Relaxed structures from a DFT study of a regular Ge-Ge bond near the interface of GeO2 on Ge(001) (model 2)

They can include metastable forms and reference structures, such as a clean host or a free molecule. Learned potentials proposed many of the starting structures, and made any amorphous part.

A reaction's end (Ge124H6O65), relaxed in r2SCAN:
195
Lattice="11.3532 0 0 0 11.3532 0 -0.3471 0.6245 28.2975" pbc="T T T"
O 11.102 2.529 0.068
Ge 4.568 4.317 0.086
O 6.159 8.167 0.086
Ge 7.627 1.671 0.179
O 0.647 8.38 0.161
O 3.929 9.746 0.336
O 9.866 10.182 0.865
O 9.529 4.515 1.019
Ge 5.192 8.957 1.332
Ge 2.911 5.709 1.406
Ge 5.852 2.833 1.543
Ge 11.066 9.021 1.532
Ge 8.385 5.732 1.635
Ge 8.707 11.348 1.62
Ge 0.369 2.457 1.74
Ge 2.229 0.763 1.752
Ge 1.369 4.426 2.83
Ge 4.119 7.285 2.844
Ge 9.801 7.325 2.841
Ge 6.902 10.155 2.796
Ge 4.183 1.649 2.946
Ge 1.283 10.231 3.001
Ge 9.916 1.516 3.111
Ge 6.961 4.395 3.066
Ge 11.256 5.871 4.227
Ge 5.574 0.187 4.331
Ge 2.716 8.705 4.296
Ge 8.316 8.697 4.257
Ge 8.454 3.008 4.408
Ge 2.8 3.12 4.361
Ge 5.543 5.917 4.356
Ge 11.259 0.141 4.562
Ge 9.89 4.465 5.748
Ge 1.286 7.285 5.718
Ge 4.163 10.107 5.742
Ge 6.985 1.603 5.781
Ge 1.388 1.651 5.793
Ge 4.148 4.514 5.814
Ge 6.999 7.296 5.769
Ge 9.736 10.068 5.789
Ge 2.775 0.202 7.178
Ge 8.39 0.184 7.206
Ge -0.052 3.057 7.194
Ge 5.581 3.06 7.181
Ge 2.707 5.91 7.199
Ge 8.443 5.873 7.157
Ge 5.58 8.714 7.186
Ge 11.201 8.671 7.166
Ge 1.292 10.14 8.541
Ge 4.17 1.633 8.608
Ge 9.849 1.62 8.586
Ge 1.328 4.471 8.645
Ge 7.013 4.472 8.587
Ge 4.157 7.305 8.607
Ge 9.833 7.262 8.63
Ge 6.986 10.137 8.63
Ge 5.59 0.239 10.022
Ge 8.437 3.059 9.989
Ge 5.585 5.873 10.024
Ge 2.713 8.743 9.959
Ge 8.404 8.692 10.026
Ge -0.08 11.56 10.014
Ge 2.757 3.045 10.052
Ge -0.096 5.868 10.062
Ge 7.007 1.685 11.424
Ge 1.354 7.321 11.417
Ge 9.851 10.11 11.412
Ge 4.125 10.165 11.361
Ge 1.329 1.629 11.475
Ge 9.825 4.442 11.463
Ge 4.185 4.463 11.487
Ge 6.976 7.295 11.473
Ge -0.073 8.694 12.843
Ge 5.475 8.741 12.793
Ge 8.396 11.549 12.75
Ge -0.098 3.052 12.899
Ge 5.624 3.075 12.937
Ge 2.766 5.928 12.861
Ge 8.419 5.87 12.886
Ge 2.805 11.566 12.854
Ge 6.907 10.187 14.118
Ge 9.789 1.548 14.206
Ge 1.415 10.082 14.22
Ge 4.234 1.586 14.331
Ge 1.322 4.56 14.275
Ge 9.934 7.222 14.282
Ge 7.036 4.5 14.413
Ge 4.132 7.361 14.35
Ge 8.259 8.623 15.347
Ge 0.002 11.543 15.501
Ge 2.812 3.138 15.55
Ge 8.45 2.965 15.677
Ge 5.896 6.32 15.745
Ge 2.697 8.72 15.838
Ge 5.666 11.499 15.791
Ge -0.009 5.944 15.867
O 7.138 7.511 16.161
H 3.661 3.991 16.502
O 8.748 9.647 16.695
Ge 1.229 1.821 16.786
Ge 10.173 4.072 16.995
Ge 7.091 1.617 17.166
Ge 10.355 10.145 17.203
Ge 4.131 10.154 17.224
O 5.299 6.191 17.428
Ge 1.135 7.563 17.495
O 0.066 2.928 17.564
O 11.128 8.681 17.828
O 5.914 2.725 17.994
Ge 2.65 0.597 18.344
O 4.86 9.008 18.398
O 9.277 4.302 18.525
O 10.027 11.29 18.5
O 1.342 6.139 18.612
Ge 5.417 7.382 18.721
Ge 8.393 0.49 18.913
O 7.411 10.377 18.99
O 2.126 8.556 19.06
O 3.364 2.012 19.176
H 1.82 9.487 19.237
Ge 5.037 2.407 19.47
O 1.592 11.05 19.5
O 6.901 7.703 19.608
O 4.467 6.475 19.918
H 2.157 8.101 19.925
O 5.7 0.928 20.14
Ge 9.847 4.144 20.157
H 8.539 1.208 20.25
Ge 1.126 5.726 20.294
Ge 7.338 9.251 20.295
O 10.853 2.734 20.47
O 5.219 3.683 20.624
O 10.764 5.576 20.603
O 1.892 4.196 20.709
Ge 5.095 5.347 21.104
O 8.878 9.002 21.054
O 8.445 3.89 21.151
Ge 1.085 11.253 21.179
O 1.751 6.977 21.373
O 10.743 11.003 21.381
Ge 0.902 2.968 21.494
O 6.367 9.983 21.588
O 1.709 1.444 21.681
Ge 5.75 11.604 21.744
O 6.597 5.873 21.811
O 1.852 9.913 21.973
O 4.056 8.338 22.29
Ge 9.747 9.891 22.285
O 3.935 5.429 22.412
Ge 7.874 4.883 22.463
O 4.2 11.353 22.507
Ge 3.047 6.909 22.574
O 6.532 1.458 22.706
Ge 3.375 9.867 22.811
O 9.217 5.842 23.015
O 0.378 3.502 23.065
O 10.423 8.558 23.18
O 8.786 10.939 23.305
O 7.318 3.935 23.806
Ge 9.353 7.348 23.872
O 7.713 7.983 23.984
Ge 6.694 2.362 24.183
O 0.599 11.071 24.221
O 2.584 7.013 24.26
H 1.342 10.46 24.379
O 3.02 9.78 24.54
Ge 0.863 3.244 24.719
O 2.519 2.681 24.771
Ge 8.436 11.215 24.995
O 5.292 2.711 25.142
O 7.866 1.511 25.162
O 10.228 7.096 25.345
O 5.087 8.091 25.308
Ge 3.336 8.213 25.316
O 0.686 4.811 25.429
Ge 6.791 8.496 25.386
O 7.085 10.224 25.538
O -0.154 2.094 25.554
Ge 0.083 11.721 25.759
Ge 3.776 2.704 25.98
O 9.821 11.073 26.064
Ge 10.758 5.691 26.21
O 9.349 4.696 26.527
O 7.507 7.573 26.683
O 2.481 8.133 26.813
O 3.803 1.265 26.984
O 3.494 4.115 26.984
O 1.257 11.272 26.978
H 6.612 1.808 27.205
O 5.34 6.082 27.622
O 0.15 6.346 27.639
Ge 2.635 11.752 27.992
Ge 9.148 3.867 28.066
Ge 6.591 7.223 28.138
Ge 1.31 7.608 28.053

A reaction's end (Ge124H6O65), relaxed in r2SCAN:
195
Lattice="11.3532 0 0 0 11.3532 0 -0.3471 0.6245 28.2975" pbc="T T T"
O 11.116 2.515 0.054
Ge 4.581 4.313 0.075
O 6.189 8.158 0.091
Ge 7.642 1.659 0.165
O 0.712 8.419 0.182
O 3.984 9.779 0.297
O 9.875 10.164 0.866
O 9.54 4.481 1.031
Ge 5.204 8.955 1.316
Ge 2.917 5.688 1.405
Ge 5.862 2.818 1.529
Ge 11.083 9.016 1.538
Ge 8.402 5.711 1.631
Ge 8.716 11.334 1.613
Ge 2.249 0.746 1.737
Ge 0.379 2.435 1.728
Ge 1.38 4.4 2.831
Ge 4.129 7.27 2.833
Ge 9.822 7.303 2.832
Ge 6.916 10.134 2.795
Ge 4.197 1.628 2.94
Ge 1.299 10.22 3.002
Ge 9.927 1.495 3.107
Ge 6.97 4.373 3.058
Ge 11.265 5.844 4.228
Ge 5.582 0.16 4.33
Ge 5.552 5.891 4.349
Ge 2.723 8.68 4.292
Ge 8.333 8.666 4.253
Ge 8.458 2.981 4.403
Ge 2.81 3.09 4.36
Ge 11.269 0.122 4.562
Ge 9.894 4.434 5.745
Ge 1.297 7.255 5.72
Ge 4.172 10.073 5.741
Ge 1.399 1.622 5.797
Ge 6.993 1.571 5.782
Ge 4.161 4.481 5.814
Ge 7.018 7.256 5.762
Ge 9.752 10.035 5.789
Ge 2.779 0.162 7.18
Ge -0.052 3.024 7.189
Ge 5.583 3.017 7.191
Ge 8.449 5.828 7.167
Ge 2.717 5.873 7.197
Ge 11.213 8.635 7.176
Ge 5.594 8.667 7.173
Ge 8.394 11.494 7.205
Ge 4.174 1.577 8.622
Ge 9.852 1.58 8.579
Ge 1.332 4.431 8.635
Ge 7.015 4.423 8.603
Ge 9.845 7.218 8.638
Ge 4.177 7.26 8.602
Ge 1.306 10.102 8.558
Ge 6.992 10.08 8.626
Ge 2.744 2.994 10.045
Ge 8.43 2.988 9.999
Ge 5.581 5.822 10.04
Ge 8.404 8.639 10.031
Ge 2.751 8.702 9.962
Ge -0.086 11.525 10.017
Ge 5.586 11.507 10.031
Ge -0.075 5.825 10.068
Ge 7.003 1.579 11.429
Ge 9.834 4.385 11.441
Ge 1.406 7.275 11.409
Ge 4.149 10.085 11.425
Ge 9.851 10.066 11.41
Ge 1.327 1.58 11.488
Ge 4.167 4.391 11.485
Ge 6.981 7.241 11.486
Ge -0.008 8.686 12.794
Ge 8.379 11.452 12.796
Ge 5.576 2.946 12.9
Ge -0.114 3.003 12.906
Ge 8.426 5.796 12.856
Ge 2.796 5.886 12.886
Ge 5.5 8.651 12.886
Ge 2.795 11.511 12.877
Ge 9.944 7.248 14.149
Ge 9.773 1.486 14.217
Ge 6.987 4.38 14.287
Ge 1.302 4.534 14.265
Ge 1.405 10.062 14.269
Ge 6.896 10.127 14.25
Ge 4.189 1.515 14.385
Ge 4.164 7.251 14.459
Ge 8.301 8.511 15.379
Ge 8.335 2.878 15.611
Ge 2.738 3.092 15.571
Ge -0.06 11.484 15.57
Ge -0.158 5.907 15.77
Ge 5.99 6.09 15.765
O 7.481 7.033 15.883
Ge 2.665 8.647 15.859
Ge 5.595 11.428 15.902
H 3.58 3.933 16.542
Ge 1.02 1.926 16.816
Ge 9.926 4.138 16.903
O 8.85 9.204 16.909
Ge 7.008 1.61 17.206
Ge 1.012 7.471 17.311
Ge 4.359 9.698 17.293
Ge 10.339 10.056 17.285
O 5.398 8.249 17.355
O -0.135 3.072 17.504
O 5.855 5.678 17.504
H 3.49 11.728 17.665
O 5.829 2.708 18.015
O 0.065 8.827 17.975
O 9.083 4.4 18.44
Ge 2.426 1.109 18.516
O 9.929 11.236 18.522
Ge 5.7 7.058 18.604
O 1.641 6.623 18.746
Ge 8.298 0.453 18.929
O 4.059 9.674 19.044
O 7.265 10.359 18.961
O 3.289 2.414 19.34
H 3.202 10.043 19.324
Ge 5.019 2.515 19.55
O 1.788 11.19 19.585
O 6.957 7.672 19.669
O 4.571 6.395 19.792
Ge 9.761 4.353 20.043
O 5.558 0.961 20.157
O 10.679 5.838 20.247
H 8.449 1.127 20.29
Ge 1.073 5.984 20.279
Ge 7.296 9.262 20.306
O 10.737 2.946 20.463
O 1.744 4.385 20.602
O 5.383 3.736 20.724
O 8.348 4.141 21.028
O 8.878 9.132 21.005
Ge 5.085 5.4 21.141
Ge 1.102 11.359 21.203
O 10.753 11.093 21.352
Ge 0.816 3.156 21.454
O 1.51 7.014 21.625
O 6.341 10.007 21.599
O 1.601 1.618 21.661
Ge 5.706 11.625 21.751
O 6.489 5.978 22.004
O 1.82 10.027 22.039
O 3.801 5.454 22.314
O 3.981 8.341 22.308
Ge 9.758 9.98 22.258
Ge 7.851 4.989 22.459
Ge 2.946 6.934 22.62
O 4.2 11.367 22.591
O 6.536 1.481 22.676
Ge 3.348 9.883 22.844
O 9.235 5.931 22.944
O 0.389 3.696 23.056
O 10.426 8.638 23.149
O 8.795 11.002 23.302
O 7.441 3.929 23.772
Ge 9.382 7.412 23.844
O 7.739 8.029 23.987
Ge 6.711 2.4 24.145
O 0.576 11.113 24.204
O 2.633 6.976 24.343
H 1.27 10.448 24.355
O 2.989 9.766 24.572
O 2.523 2.725 24.736
Ge 0.877 3.317 24.69
Ge 8.448 11.258 24.997
O 5.297 2.803 25.075
O 7.838 1.538 25.163
O 10.266 7.122 25.303
O 5.117 8.139 25.326
Ge 3.365 8.219 25.352
Ge 6.823 8.524 25.399
O -0.157 2.148 25.479
O 0.721 4.84 25.498
O 7.123 10.247 25.565
Ge 0.09 11.785 25.739
Ge 3.791 2.739 25.935
O 9.83 11.147 26.073
Ge 10.763 5.731 26.211
O 9.356 4.733 26.531
O 7.535 7.574 26.681
O 3.826 1.291 26.93
O 2.539 8.134 26.87
O 3.505 4.128 26.968
O 1.265 11.338 26.959
H 6.621 1.789 27.196
O 5.36 6.077 27.618
O 0.108 6.414 27.65
Ge 9.165 3.862 28.05
Ge 2.67 11.778 27.957
Ge 6.615 7.213 28.132
Ge 1.327 7.616 28.068

A reaction's end (Ge124H6O65), relaxed in r2SCAN:
195
Lattice="11.3532 0 0 0 11.3532 0 -0.3471 0.6245 28.2975" pbc="T T T"
O 11.11 2.501 0.054
Ge 4.565 4.317 0.095
O 6.212 8.163 0.11
Ge 7.628 1.661 0.177
O 0.679 8.412 0.17
O 3.98 9.774 0.309
O 9.86 10.165 0.873
O 9.538 4.475 1.033
Ge 5.207 8.955 1.321
Ge 2.899 5.697 1.408
Ge 5.857 2.827 1.542
Ge 11.072 9.018 1.534
Ge 8.4 5.707 1.629
Ge 8.706 11.338 1.62
Ge 2.253 0.749 1.734
Ge 0.38 2.432 1.726
Ge 1.371 4.402 2.829
Ge 4.123 7.274 2.829
Ge 9.813 7.304 2.832
Ge 6.908 10.14 2.799
Ge 4.194 1.635 2.946
Ge 1.296 10.223 2.992
Ge 9.925 1.499 3.104
Ge 6.971 4.38 3.065
Ge 11.261 5.848 4.224
Ge 8.325 8.673 4.25
Ge 5.578 0.169 4.331
Ge 5.547 5.903 4.346
Ge 2.721 8.687 4.286
Ge 8.46 2.986 4.402
Ge 2.804 3.098 4.359
Ge 11.269 0.125 4.555
Ge 9.895 4.44 5.743
Ge 1.295 7.262 5.71
Ge 4.166 10.084 5.736
Ge 1.395 1.628 5.79
Ge 6.992 1.58 5.777
Ge 4.156 4.494 5.807
Ge 7.006 7.273 5.76
Ge 9.749 10.043 5.78
Ge 8.444 5.843 7.149
Ge 2.777 0.173 7.173
Ge -0.049 3.03 7.187
Ge 5.585 3.034 7.176
Ge 2.713 5.884 7.191
Ge 11.21 8.645 7.162
Ge 5.583 8.686 7.175
Ge 8.396 11.506 7.197
Ge 1.303 10.109 8.543
Ge 4.173 1.6 8.602
Ge 9.854 1.587 8.575
Ge 1.333 4.441 8.633
Ge 7.017 4.442 8.584
Ge 9.838 7.23 8.617
Ge 4.164 7.275 8.6
Ge 6.988 10.105 8.62
Ge 2.756 3.01 10.04
Ge 8.438 3.018 9.979
Ge -0.092 5.834 10.05
Ge 5.585 5.84 10.02
Ge 2.727 8.71 9.962
Ge 8.402 8.653 10.009
Ge -0.08 11.526 10.009
Ge 5.59 11.553 10.017
Ge 7.007 1.643 11.414
Ge 9.833 4.399 11.446
Ge 1.36 7.282 11.405
Ge 4.142 10.122 11.377
Ge 9.844 10.067 11.394
Ge 1.33 1.594 11.467
Ge 4.184 4.421 11.474
Ge 6.98 7.261 11.466
Ge 8.393 11.5 12.737
Ge 2.771 5.888 12.85
Ge -0.074 8.656 12.819
Ge 5.503 8.701 12.821
Ge 2.798 11.526 12.846
Ge -0.1 3.013 12.894
Ge 5.619 3.028 12.922
Ge 8.413 5.815 12.86
Ge 9.785 1.495 14.186
Ge 9.911 7.188 14.24
Ge 1.386 10.055 14.202
Ge 6.932 10.159 14.158
Ge 4.225 1.546 14.319
Ge 1.34 4.508 14.266
Ge 4.141 7.301 14.347
Ge 7.031 4.45 14.392
Ge 8.275 8.569 15.38
Ge -0.017 11.507 15.508
Ge 8.403 2.875 15.647
Ge 2.81 3.084 15.561
Ge -0.105 5.828 15.811
Ge 5.899 6.244 15.75
Ge 2.668 8.661 15.775
Ge 5.633 11.459 15.797
O 7.119 7.462 16.138
H 3.668 3.945 16.498
Ge 1.246 1.754 16.808
O 8.839 9.397 16.825
Ge 10.126 3.954 16.964
Ge 7.04 1.581 17.194
Ge 4.054 10.095 17.177
Ge 10.387 10.113 17.246
Ge 1.044 7.47 17.283
O 0.081 2.898 17.549
O 5.391 6.057 17.456
O 0.02 8.787 17.896
O 5.884 2.686 18.037
O 4.74 8.825 18.3
Ge 2.604 0.499 18.417
O 9.221 4.225 18.461
O 9.972 11.256 18.509
Ge 5.441 7.267 18.732
O 1.688 6.688 18.752
Ge 8.341 0.45 18.927
O 7.333 10.346 18.994
O 3.355 1.934 19.182
Ge 5.01 2.358 19.521
O 1.376 11.146 19.486
O 6.878 7.702 19.65
H 4.391 9.636 19.765
O 4.464 6.424 19.935
Ge 9.849 4.263 20.085
O 5.711 0.92 20.224
O 10.762 5.759 20.231
H 8.506 1.176 20.255
Ge 1.155 5.944 20.255
Ge 7.339 9.253 20.337
H 2.951 9.655 20.252
O 3.773 10.159 20.31
O 10.835 2.881 20.522
O 1.862 4.335 20.502
O 5.157 3.649 20.666
O 8.411 4.063 21.036
O 8.907 9.075 21.049
Ge 5.017 5.306 21.164
Ge 1.04 11.361 21.188
Ge 0.964 3.122 21.424
O 10.699 11.14 21.461
O 1.562 6.952 21.626
O 6.386 9.984 21.638
O 1.698 1.564 21.659
Ge 5.739 11.598 21.836
O 6.486 5.851 21.927
O 1.812 10.053 22.039
Ge 9.744 9.965 22.318
Ge 7.871 4.932 22.442
O 3.814 5.387 22.423
O 3.973 8.297 22.387
O 6.564 1.506 22.709
Ge 2.957 6.879 22.685
Ge 3.36 9.888 22.824
O 4.325 11.332 22.824
O 9.221 5.939 22.89
O 0.577 3.744 23.009
O 10.417 8.623 23.201
O 8.739 10.953 23.356
O 7.498 3.914 23.798
Ge 9.354 7.386 23.848
O 7.707 7.996 23.995
Ge 6.738 2.399 24.189
O 0.554 11.056 24.213
O 2.62 6.928 24.401
H 1.269 10.409 24.358
O 2.921 9.733 24.549
Ge 0.931 3.311 24.665
O 2.564 2.692 24.764
O 5.34 2.852 25.126
Ge 8.448 11.242 25.053
O 7.84 1.524 25.222
O 10.233 7.073 25.304
O -0.142 2.138 25.396
Ge 3.338 8.222 25.357
O 5.093 8.163 25.358
Ge 6.806 8.511 25.412
O 0.726 4.816 25.494
O 7.139 10.221 25.633
Ge 0.103 11.784 25.726
Ge 3.825 2.737 25.963
O 9.846 11.165 26.11
Ge 10.763 5.696 26.208
O 9.355 4.701 26.532
O 7.518 7.541 26.681
O 2.526 8.153 26.887
O 3.871 1.288 26.958
O 3.493 4.115 26.999
O 1.281 11.374 26.958
H 6.598 1.786 27.217
O 5.333 6.088 27.637
O 0.109 6.394 27.641
Ge 2.689 11.784 27.96
Ge 9.157 3.849 28.057
Ge 6.608 7.206 28.138
Ge 1.309 7.615 28.062

A reaction's end (Ge124H6O65), relaxed in r2SCAN:
195
Lattice="11.3532 0 0 0 11.3532 0 -0.3471 0.6245 28.2975" pbc="T T T"
O 11.102 2.529 0.068
Ge 4.568 4.317 0.086
O 6.159 8.166 0.086
Ge 7.627 1.672 0.18
O 0.647 8.381 0.161
O 3.929 9.745 0.336
O 9.866 10.183 0.866
O 9.529 4.515 1.019
Ge 5.192 8.957 1.331
Ge 2.911 5.71 1.405
Ge 5.852 2.834 1.544
Ge 11.066 9.021 1.532
Ge 8.386 5.732 1.635
Ge 8.707 11.349 1.62
Ge 0.369 2.457 1.74
Ge 2.23 0.763 1.751
Ge 1.369 4.427 2.83
Ge 4.12 7.285 2.844
Ge 9.801 7.325 2.841
Ge 6.902 10.155 2.796
Ge 4.183 1.649 2.947
Ge 1.284 10.231 3.001
Ge 9.917 1.516 3.112
Ge 6.962 4.395 3.067
Ge 11.257 5.872 4.227
Ge 5.575 0.187 4.331
Ge 2.716 8.705 4.296
Ge 8.316 8.697 4.257
Ge 8.455 3.008 4.408
Ge 2.8 3.121 4.361
Ge 5.544 5.918 4.356
Ge 11.26 0.142 4.562
Ge 9.891 4.466 5.749
Ge 1.286 7.285 5.718
Ge 4.164 10.108 5.742
Ge 6.985 1.603 5.781
Ge 1.389 1.651 5.793
Ge 4.148 4.515 5.814
Ge 7 7.297 5.769
Ge 9.737 10.068 5.789
Ge 2.775 0.203 7.178
Ge 8.391 0.184 7.207
Ge -0.052 3.058 7.194
Ge 5.581 3.061 7.181
Ge 2.708 5.91 7.199
Ge 8.443 5.873 7.157
Ge 5.58 8.714 7.186
Ge 11.201 8.672 7.166
Ge 1.293 10.141 8.541
Ge 4.171 1.634 8.608
Ge 9.85 1.621 8.586
Ge 1.329 4.471 8.645
Ge 7.014 4.473 8.587
Ge 4.157 7.306 8.607
Ge 9.834 7.263 8.63
Ge 6.987 10.137 8.63
Ge 5.591 0.24 10.022
Ge 8.437 3.059 9.989
Ge 5.585 5.874 10.024
Ge 2.713 8.744 9.959
Ge 8.404 8.693 10.026
Ge -0.079 11.56 10.014
Ge 2.758 3.046 10.052
Ge -0.096 5.869 10.062
Ge 7.008 1.686 11.424
Ge 1.354 7.322 11.417
Ge 9.851 10.111 11.412
Ge 4.125 10.166 11.361
Ge 1.329 1.63 11.475
Ge 9.826 4.443 11.463
Ge 4.186 4.463 11.487
Ge 6.977 7.296 11.473
Ge -0.072 8.695 12.843
Ge 5.475 8.741 12.793
Ge 8.397 11.55 12.751
Ge -0.097 3.052 12.899
Ge 5.625 3.076 12.937
Ge 2.767 5.929 12.861
Ge 8.42 5.871 12.886
Ge 2.806 11.567 12.853
Ge 6.908 10.187 14.117
Ge 9.79 1.548 14.206
Ge 1.416 10.083 14.22
Ge 4.235 1.586 14.331
Ge 1.322 4.561 14.274
Ge 9.935 7.223 14.281
Ge 7.037 4.5 14.413
Ge 4.133 7.362 14.35
Ge 8.259 8.623 15.347
Ge 2.812 3.139 15.55
Ge 0.004 11.544 15.501
Ge 8.45 2.965 15.678
Ge 5.897 6.321 15.745
Ge 2.698 8.721 15.838
Ge 5.667 11.5 15.79
Ge -0.009 5.945 15.866
O 7.139 7.512 16.162
H 3.663 3.992 16.5
O 8.748 9.65 16.693
Ge 1.23 1.822 16.787
Ge 10.174 4.073 16.995
Ge 7.092 1.617 17.167
Ge 10.355 10.147 17.202
Ge 4.132 10.154 17.224
O 5.299 6.192 17.428
Ge 1.133 7.563 17.494
O 0.067 2.929 17.565
O 11.126 8.682 17.828
O 5.914 2.726 17.993
Ge 2.651 0.597 18.345
O 4.862 9.008 18.398
O 9.277 4.304 18.524
O 10.027 11.293 18.499
O 1.339 6.139 18.611
Ge 5.417 7.382 18.721
Ge 8.393 0.49 18.914
O 7.414 10.375 18.991
O 2.127 8.555 19.059
O 3.366 2.011 19.177
H 1.821 9.487 19.233
Ge 5.038 2.407 19.47
O 1.593 11.051 19.5
O 6.901 7.702 19.609
O 4.466 6.474 19.918
H 2.153 8.103 19.925
O 5.705 0.929 20.139
Ge 9.845 4.146 20.157
H 8.541 1.208 20.251
Ge 1.125 5.727 20.293
Ge 7.339 9.25 20.296
O 10.851 2.735 20.472
O 5.219 3.683 20.625
O 10.762 5.577 20.604
O 1.89 4.196 20.708
O 8.441 3.893 21.148
Ge 5.093 5.347 21.104
O 8.877 9 21.057
Ge 1.083 11.253 21.178
O 1.749 6.978 21.372
O 10.742 11.002 21.379
Ge 0.9 2.969 21.493
O 6.367 9.983 21.589
O 1.706 1.445 21.681
Ge 5.751 11.604 21.742
O 6.594 5.874 21.814
O 1.85 9.914 21.973
O 4.054 8.339 22.289
Ge 9.747 9.891 22.285
O 3.932 5.429 22.412
Ge 7.873 4.884 22.463
O 4.198 11.354 22.502
Ge 3.045 6.91 22.573
O 6.531 1.457 22.707
Ge 3.374 9.868 22.809
O 9.216 5.842 23.015
O 0.379 3.504 23.065
O 10.423 8.557 23.181
O 8.787 10.94 23.305
O 7.32 3.933 23.807
Ge 9.352 7.348 23.872
O 7.713 7.983 23.984
Ge 6.694 2.362 24.184
O 0.598 11.071 24.222
O 2.583 7.016 24.259
H 1.344 10.463 24.38
O 3.022 9.782 24.539
Ge 0.862 3.244 24.719
O 2.519 2.679 24.772
Ge 8.436 11.215 24.996
O 5.291 2.713 25.142
O 7.864 1.51 25.163
O 10.227 7.095 25.345
O 5.086 8.091 25.307
Ge 3.336 8.215 25.314
O 0.687 4.811 25.43
Ge 6.791 8.496 25.386
O 7.085 10.223 25.538
O -0.156 2.094 25.554
Ge 0.083 11.721 25.759
Ge 3.776 2.704 25.98
O 9.821 11.073 26.064
Ge 10.758 5.691 26.211
O 9.349 4.697 26.527
O 7.507 7.573 26.683
O 2.48 8.135 26.812
O 3.804 1.265 26.984
O 3.494 4.115 26.984
O 1.257 11.273 26.978
H 6.612 1.81 27.206
O 5.341 6.081 27.621
O 0.15 6.347 27.639
Ge 2.636 11.752 27.992
Ge 9.149 3.867 28.067
Ge 6.591 7.223 28.138
Ge 1.31 7.609 28.052
